[TASK] MgSeO₄ (magnesium selenate) (I-4): electron effective mass m* = 0.99 m0
[r²SCAN+SOC] La₂Ge₂Se (R-3m), [0001]–[11-20] shear strain: +1.5%: DOS near E_F (about ±0.2 eV) = 0.349 states/eV per atom
[GGA-PBEsol] C40 tantalum digermanide (remark: without LO-TO splitting): highest Γ-point phonon frequency = 252 1/cm
[r²SCAN+rVV10] RhNi2Zn3 (P4/mmm): DOS near E_F (about ±0.2 eV) = 0.328 states/eV per atom
[r²SCAN] SrCa₂LaNi (P4/mmm), ε_biax = -2.25% in the (100) plane, all other strains zero: DOS near E_F (about ±0.2 eV) = 0.716 states/eV per atom, strain-induced change in total energy = 8.726 meV/atom, average in-plane normal stress (+ tensile, − compressive) = -1.801 GPa
[r²SCAN] BaSrAgBi (F-43m): atomic volume = 34.9 Å³/atom
[GGA-PBEsol] beta-silicon nitride (P6₃/m), [0001]–[1-100] shear strain: +3.38%: static relative permittivity = 8.3; vs experiment: unstrained Si3N4 (P63/m): static permittivity = 7.9 (ceramic, hot-pressed, at 10 GHz)
[MS-PBEl] In₃AuBi₄ (I-42m): DOS near E_F (about ±0.2 eV) = 0.515 states/eV per atom
[GGA-PBEsol] Sr₄P₂HBr (R-3m): bulk modulus B_0 = 29 GPa
[r²SCAN+rVV10] Hg₄CdSeTe₄ (R3m), [11-20]–[0001] shear strain: +3.6%: strain-induced change in total energy = 1.461 meV/atom, τ_shear = 0.392 GPa
[r²SCAN] Ir₂Rh (Immm): bulk modulus B_0 = 347 GPa
[HISS] VOBr (vanadium(III) oxybromide) (Pmmn): calculated bandgap = 3.39 eV
[r²SCAN] ordered Si₀.₅Sn₀.₂₅Ge₀.₂₅ (Fmm2): highest Γ-point phonon frequency of the simulation cell = 456.6 1/cm
[SevenNet-0 (machine-learned potential)] Li₂TlRhO₄ (P2/m): atomic volume = 11.0 Å³/atom
[GGA-PBEsol] ordered In₀.₄Ga₀.₆N (Imm2): transverse acoustic velocity v_T in polycrystalline form = 3.472 km/s, Θ_D (elastic) = 491.8 K, directional harmonic mean hole mass ⟨1/m_h*⟩⁻¹ = 0.910 m0
[r²SCAN] ordered Na₀.₇₅Li₀.₂₅Cl (Imm2): electron effective mass m* = 0.48 m0
[MS1] NbZr₃CN₃ (Pmm2): ΔE_f = -1.42 eV per atom
[r²SCAN] Ra2ZrSnO6 (Fm-3m), +2% biaxial strain in the (001) plane: atomic volume = 15.3 Å³/atom
[r²SCAN+D3(BJ)] ZrSn₃S₇Se (P3m1): electron effective mass m* = 0.57 m0
[GGA-PBEsol] K₂ScO₆Cl (Fm-3m): Θ_D (elastic) = 721.4 K
[r²SCAN] ZnAlGaSe3Te (P1): atomic volume = 25.9 Å³/atom
[r²SCAN] ThCr2Si2-type BaZn₂P₂: ΔE_f = -0.82 eV per atom
[GGA-PBEsol] Ag₂InAlSe₄ (I-4): minimum optical phonon frequency ω_min at the Γ point (imaginary modes negative) = 24.94 1/cm, isotropic average of the lattice thermal conductivity tensor at room temperature = 1.057 W/(m·K), κ_lat ⊥ c at room temperature = 1.116 W/(m·K), Tr(κ_L)/3 at room temperature with zero isotopic mass variance = 1.059 W/(m·K)
[DFT-LDA] Mg2GeO4 (P-3m1): ΔE_f = -2.71 eV per atom
[MEAM (force field)] L12 CrNi3 (Pm-3m), +2% uniaxial strain along [001]: minimum optical phonon frequency ω_min at the Γ point (imaginary modes negative) = 184.0 1/cm
[HSE] TaVIr₂O₈ (Immm), ε_biax = +1% in the (001) plane, all other strains zero: magnetic moment per atom = 0.00 μB per atom
[r²SCAN] HfTi3Sn2C6 (P3m1) (remark: without LO-TO splitting): highest Γ-point phonon frequency = 749 1/cm
[GGA-PBEsol] Ba₅Sb₂P₂ (Cc) (remark: doubtful): mean electronic dielectric constant ε_∞ = 11.25, orientationally averaged refractive index in the long-wavelength limit = 3.353
[PET-OMat-S (machine-learned potential)] Ta₂Au (Fmmm), constrained to the Ta₂Pd lattice (remark: without LO-TO splitting): highest Γ-point phonon frequency = 182 1/cm
[HSE] BaY4Ca (P4/mmm): ΔE_f = 0.16 eV per atom
[r²SCAN] CsAg₂YCl₆ (R-3): minimum optical phonon frequency ω_min at the Γ point (imaginary modes negative) = 32.38 1/cm, mean electronic dielectric constant ε_∞ = 2.656, orientationally averaged refractive index in the long-wavelength limit = 1.630, double refraction (n_e − n_o) = -0.140
[HSE06+D3(BJ)] Na₂HOCl (P4mm): calculated smallest direct gap = 5.726 eV